Calculated properties

Q: What does DFT-LDA give for the (11-20) surface of intermetallic Sc4Ag2ZnGa (R-3m, #166) (thickness t = 9.5 Å)?
A: The density of electronic states g(E) within roughly 0.2 eV on either side of the Fermi level is 1.128 states/eV per atom.

Task: estimate the DFT-LDA result for the (100) surface of Cu2SiSSe2 (Cmc21, #36) (thickness t = 5.7 Å).
Answer: ionization energy 5.22 eV

Q: What does r2SCAN meta-GGA give for Ba2VSe3S (P21, #4)?
A: The density of electronic states g(E) within roughly 0.4 eV on either side of the Fermi level is 0.263 states/eV per atom, the spin polarization near EF is 99.59 %, the highest spin magnetic moment among all atomic sites is 1.039 μ_B and the mixing energy relative to Ba2VS4 and Ba2VSe4 in the P21/m structure is -5.580 meV atom⁻¹.

Q: What does DFT (PBEsol) give for the (010) surface of aluminum niobium oxide (AlNbO4) (C2/c, #15) (thickness t = 15.1 Å)?
A: The ionization energy is 6.98 eV.